With r2SCAN meta-GGA, we obtain for ZrCo4Zn8 (I4/mmm, No. 139) a Re εr at 633 nm wavelength of -2.2 and an ε″(633 nm) of 20.